Computed values

Q: What does r²SCAN give for WNbSi4 (space group P4/mmm) (cell parameters taken from VWSi4) (remark: doubtful)?
A: The intraband plasma frequency ω_p (E ∥ c) is 2.581 eV.

In the lab, FeSi (P213) at ambient pressure shows a density of 6.1 g/cm³ (300 K). In the lab, FeSi (cubic, P213) at ambient pressure shows a = 4.49 Å.
Q: What does GGA-PBEsol give for ε-FeSi (space group P213) (at 12 GPa)?
A: The unit cell dimension a is 4.341 angstrom, the density ρ is 6.817 g/cc, the average nearest-neighbour interatomic distance is 2.234 angstrom, the shortest Fe nearest-neighbour distance is 2.234 angstrom, the distance from iron to the furthest atom in its first coordination sphere is 2.664 angstrom and the relative volume change is -4.391 %.